First-principles data

| Formula | Space group | System | Theory | Cutoff frequency for 50% of the phonon heat transport [cm-1] | Cutoff frequency for 90% of the phonon heat transport [cm-1] |
|---|---|---|---|---|---|
| VO2(A) | P4/ncc, No. 130 | 300 K | r2SCAN+U | 75 | 241 |
| ZnGaON | Pmc21 | at 300 K | r²SCAN | 64 | 164 |